HfS2 (P-3m1) with Re on 2.08% of the Hf sites (3.1×10²⁰ cm⁻³), bulk layered crystal, periodic array of neutral dopants, at the undoped r2SCAN+rVV10 lattice, no spin-orbit coupling
functional: TASK on r2SCAN+rVV10 geometries
remark: not checked against measurements
proportion of the CBM wavefunction residing on Re: 16 %
CB edge exchange splitting (minority spin minus majority spin): -0.138 eV